Simulation summary

Formula; Symmetry; System; Functional; Remark; Result
NaCaLaI6; P312; -; HSE06@PBE; doubtful; calculated band-gap energy 6.08 eV
ordered Si0.5Ge0.5; Pmma; +1.2% equibiaxial strain in (100); WC; -; "E(ε) − E(0) 3.507 meV per atom; mean in-plane stress σ∥ (positive = tensile) 2.102 GPa"
BaFe2HfO6; R32; -; r2SCAN; not the ground state; maximum local spin moment 4.124 μB
Cu3ISn2N; R3m; -; PBEsol; -; volume per atom 19.1 Å³/atom